gas-phase ligand exchange VOCl₃ + CH₃CH(CH₃)OH → VO(CH₃CH(CH₃)O)Cl₂ + HCl
functional: ωB97M-V//ωB97X-D3(BJ)
remark: this method missed its lab check on transition metals' reaction enthalpies
H(products) − H(reactants) at 298 K: -30.9 kJ mol⁻¹
ΔG_r at 1 bar and 100 °C: -18.6 kJ mol⁻¹
ΔG_r at 1 bar and 200 °C: -14.6 kJ mol⁻¹
ΔG_r at 1 bar and 300 °C: -10.6 kJ mol⁻¹
ΔG_r at 1 bar and 400 °C: -6.6 kJ mol⁻¹

alpha-Ge, C-vacancy complex (V_Ge–C_Ge), at the measured lattice, charge -2, C3v symmetry, local vibrational mode: the only one, 2-fold degenerate
functional: DFT-r2SCAN
harmonic vibrational wavenumber: 637 cm^-1
vibrational wavenumber in the harmonic approximation using a cell with 64 sites and a single k point: 606 cm^-1
harmonic wavenumber ν̃ with the defect's carbon-12 atom replaced by carbon-13: 614 cm^-1